DFT results

Formula  System  Method  Remark  Result
clean W(110)  TaCl5 adsorbed on a full inhibitor layer of aniline (bound by aniline → C6H6N* + ½ H2; 2.0 per nm²), less one molecule per cell,, 1.48 nm² periodic slab model  transition-state theory on rev-vdW-DF2//r2SCAN+rVV10  not checked against measurements; with estimated vibrations  Arrhenius parameter Ea of molecular desorption at 400 °C 4.26 eV; log10 of the rate coefficient for molecular desorption in s⁻¹ at 250 °C -23.3; log10 of the rate coefficient for molecular desorption in s⁻¹ at 400 °C -14.1; log10 of the rate coefficient for molecular desorption in s⁻¹ at 550 °C -8.3
amorphous Si3N4 with 4.3 NH2 and 4.3 NH per nm²  HfCl4 adsorbed on a full inhibitor layer of dichlorodimethylsilane (bound by SiMe2Cl2 + H* → SiC2H6Cl* + HCl; 2.6 per nm²), less one molecule per cell,, 1.16 nm² cell  transition-state theory on HSE06-D3(BJ)//r2SCAN+rVV10  not checked against measurements; one patch of a glass that a learned potential made; the slab has a lower form; with estimated vibrations  Arrhenius parameter Ea of molecular desorption at 250 °C 1.94 eV; log10 of the rate coefficient for molecular desorption in s⁻¹ at 150 °C -4.3; log10 of the rate coefficient for molecular desorption in s⁻¹ at 250 °C 0.2; log10 of the rate coefficient for molecular desorption in s⁻¹ at 350 °C 3.1
methylated amorphous SiO2 (a model of SiOCH), with 2.8 Si-CH3 and 1.4 OH per nm²  Hf(NO3)4 adsorbed, 1.45 nm² cell  transition-state theory on optB88-vdW//r2SCAN+rVV10  not checked against measurements; one patch of a glass that a learned potential made; the slab may have a lower form  Arrhenius parameter Ea of molecular desorption at 250 °C 1.06 eV; log10 of the rate coefficient for molecular desorption in s⁻¹ at 150 °C 6.7; log10 of the rate coefficient for molecular desorption in s⁻¹ at 250 °C 9.2; log10 of the rate coefficient for molecular desorption in s⁻¹ at 350 °C 10.8; log10 of the rate coefficient for molecular desorption in s⁻¹ at 450 °C 11.9
amorphous Al2O3 with 7.2 OH per nm²  MoO2Cl2 adsorbed on a full inhibitor layer of methanesulfonic acid (bound by MeSO3H + OH* → CH3SO3* + H2O; 3.6 per nm²), less one molecule per cell,, 1.11 nm² cell  transition-state theory on optB88-vdW//r2SCAN+rVV10  not checked against measurements; one patch of a glass that a learned potential made; the slab has a lower form; with estimated vibrations  Arrhenius parameter Ea of molecular desorption at 400 °C 1.28 eV; log10 of the rate coefficient for molecular desorption in s⁻¹ at 250 °C 5.3; log10 of the rate coefficient for molecular desorption in s⁻¹ at 400 °C 8.0; log10 of the rate coefficient for molecular desorption in s⁻¹ at 550 °C 9.8
amorphous HfO₂ with 6.7 OH/nm²  HfCl4 adsorbed on a full inhibitor layer of pyrrole (bound by pyrrole + OH* → C4H4N* + H2O; 3.3 per nm²), less one molecule per cell,, 1.19 nm² periodic slab model  transition-state theory on r2SCAN+rVV10  not checked against measurements; one patch of a glass that a learned potential made; with estimated vibrations  Arrhenius parameter Ea of molecular desorption at 250 °C 2.23 eV; log10 of the prefactor of molecular desorption in s⁻¹ at 250 °C 17.4; log10 of the rate coefficient for molecular desorption in s⁻¹ at 150 °C -9.1; log10 of the rate coefficient for molecular desorption in s⁻¹ at 250 °C -4.0; log10 of the rate coefficient for molecular desorption in s⁻¹ at 350 °C -0.6